Calculated properties

La2ScInO6 (R-3) (same cell size and shape as La2AlInO6) was studied in DFT-HSE06, where its mean nearest-neighbour distance equals 2.078 Å and its average of the 6 shortest interatomic distances from the Sc site equals 2.017 Å.